## BaThAs2 (R-3m)
r2SCAN+rVV10 results
average Bader charge of Ba: 1.33 e
average Bader charge of Th: 2.03 e
average Bader charge of As: -1.68 e

## Ba2PaN3 (C2/m)
HSE results
calculated bandgap: 1.32 eV

## Pd5In (P-62m)
r²SCAN results
interband contribution to ε2 at 3 eV: 10
interband contribution to ε2 at 5 eV: 5.5

## Ag4Mg8Ba (I4/mmm)
r²SCAN results
unscreened free-electron (Drude) plasma energy: 4.80 eV
smallest eigenvalue of the unscreened plasma frequency tensor: 4.68 eV
position of the lowest plasmon resonance: 9.31 eV
Q_LSP (−ε′/ε″) at 633 nm: 1.5
absorptance averaged over the solar spectrum in the opaque limit: 21 %
luminous transmittance T_lum for a 10 nm thin film: 35 %

## Ca3Zn2Sn7 (P2/m)
r²SCAN results
wavelength of the dip in reflectivity: 530 nm
dip reflectance: 59 %

## Mo3W4V4 (C2/m)
r²SCAN results
(ρλ)_max (worst transport axis): 11.8 ×10⁻¹⁶ Ω m²

## Fe4Pt5Au (P4/mmm)
r²SCAN results
electron occupation of the 3d subshell per iron atom: 6.5
occupied Fe 3d band center relative to the Fermi level: -3.38 eV
electron occupation of the 5d subshell per platinum atom: 9.1
occupied Pt 5d band center relative to the Fermi level: -3.59 eV
electron occupation of the 5d subshell per gold atom: 9.7
occupied Au 5d band center relative to the Fermi level: -4.43 eV

## galenobismutite (Bi2PbS4)
r2SCAN+rVV10 results
EFG Vzz (Pb): -9.43 ×10²¹ V/m²
(Vxx − Vyy)/Vzz at the Pb site: 0.03

## Mg3Ag4Ge (I4/mmm)
r²SCAN results
CIELAB lightness L*: 85
colour parameter a*: 0.00
CIELAB yellow-blue coordinate b*: -2
colour coordinate C* (CIELAB): 2

## ZnRh (C2/m)
r²SCAN results
electron occupation of the 4d subshell per rhodium atom: 8.6
occupied Rh 4d band center relative to the Fermi level: -2.45 eV
electron occupation of the 3d subshell per zinc atom: 10
occupied Zn 3d band center relative to the Fermi level: -7.19 eV

## Ga2ZnCuSr2 (Ibam)
r²SCAN results
44 component of the elastic stiffness tensor in Voigt notation: 25.1 GPa
55 component of the elastic stiffness tensor in Voigt notation: 43.1 GPa
66 component of the elastic stiffness tensor in Voigt notation: 22.9 GPa

## TaScGe (I4/mmm)
r²SCAN results
electron occupation of the 4p subshell per germanium atom: 3.3
occupied Ge 4p band center relative to the Fermi level: -2.82 eV

## Cu4Pd3Hf2 (C2/m)
r²SCAN results
EFG Vzz (Hf): 9.74 ×10²¹ V/m²
(Vxx − Vyy)/Vzz at the Hf site: 0.12
absolute value of the nuclear quadrupole coupling constant of hafnium: 794 MHz
highest pure quadrupole resonance frequency of hafnium: 170 MHz

## RuSnTe (P2_1/c)
r2SCAN + SOC results
magnitude of the valence-band spin splitting: 0.00 meV
valence-band spin-splitting coefficient α: 0.00 eV Å
conduction band spin-splitting energy: 0.00 meV
coefficient α of the linear-in-k spin splitting in the conduction band: 0.00 eV Å

## VZr2Te6 (C2/m)
r2SCAN+rVV10 results
DOS at the Fermi level (SOC included): 0.31 per eV per atom

## NiC2N4H2 (Pnnm)
r²SCAN results
electron effective mass along the c axis: 2.0 m_e
electron effective mass along a: 3.5 m_e
electron m* (∥ b): 8.0 m_e